When LaFeO3 (orthorhombic perovskite, Pnma) at ambient pressure is measured, the ordered moment is 4.4 μB (for Fe, neutron diffraction). cubic lanthanum ferrite [Pm-3m, #221] (at 2 GPa) was studied in WC, where its density of states within about 0.2 eV of the Fermi level equals 0.491 states/eV per atom, its spin polarisation near the Fermi level equals -61.06 % and its largest spin moment on one atom equals 2.440 μB.